Simulation summary

## SnVSbO6 (P-31c)
r2SCAN+U results
effective mass of electrons: 0.34 m_0

## CaHAt (P4/nmm, tetragonal)
r2SCAN+rVV10 results
effective mass of electrons: 0.50 m_0

## K₂TaF₇ (Pnma, orthorhombic)
DFT-r2SCAN results
effective mass of electrons: 25.00 m_0

## C₁₀H₈F₂O₂ (P1, triclinic)
r2SCAN+rVV10 results
effective mass of electrons: 3.40 m_0

## FrFeF₆ (R3̄m, rhombohedral)
r2SCAN+U results
effective mass of electrons: 27.00 m_0

## CsAcNb₂O₇ (P4/mmm, tetragonal)
DFT-r2SCAN results
effective mass of electrons: 0.57 m_0

## CoMn₅(PO₄)₆ (P1, triclinic)
r2SCAN+U results
effective mass of electrons: 2.80 m_0

## Li₄ScUO₆ (C2, monoclinic)
r2SCAN+U results
effective mass of electrons: 13.00 m_0

## MgFeO₃ (R3̄, rhombohedral)
r2SCAN+U results
effective mass of electrons: 8.20 m_0

## KGaPu₂Cl₈ (P2/m, monoclinic)
r2SCAN+rVV10 results
effective mass of electrons: 15.00 m_0

## Sn₂Te₃ (Pnma, orthorhombic)
r2SCAN+rVV10 results
effective mass of electrons: 0.61 m_0

## LaTaN₃ (P1, triclinic)
DFT-r2SCAN results
effective mass of electrons: 0.91 m_0

## Y4N2Te2S (C2/m)
DFT-r2SCAN results
effective mass of electrons: 0.68 m_0

## Mg₃Ta₆O₁₁ (P3̄m1, trigonal)
DFT-r2SCAN results
effective mass of electrons: 1.40 m_0

## Cs₂S₂O₆ (P6₃mc, hexagonal)
DFT-r2SCAN results
effective mass of electrons: 0.89 m_0

## IrF₄ (Fdd2, orthorhombic)
DFT-r2SCAN results
effective mass of electrons: 9.30 m_0

## YCuTe₂ (P3m1, trigonal)
r2SCAN+rVV10 results
effective mass of electrons: 0.55 m_0

## CoMoO₄Cl (P4/nmm, tetragonal)
r2SCAN+U+rVV10 results
effective mass of electrons: 6.70 m_0

## CsK5F6 (C2/m)
DFT-r2SCAN results
effective mass of electrons: 0.52 m_0

## Tl₃CoBr₅ (I4/mcm, tetragonal)
r2SCAN+U+rVV10 results
effective mass of electrons: 5.40 m_0

## Mn₂SnF₆ (C2/m, monoclinic)
r2SCAN+U results
effective mass of electrons: 1.20 m_0

## C15H13N3O4 (P21)
r2SCAN+rVV10 results
effective mass of electrons: 5.70 m_0

## KGdHgTe₃ (Cmcm, orthorhombic)
r2SCAN+rVV10 results
effective mass of electrons: 0.29 m_0

## Cs₂HgCdF₆ (Fm3̄m, cubic)
DFT-r2SCAN results
effective mass of electrons: 0.44 m_0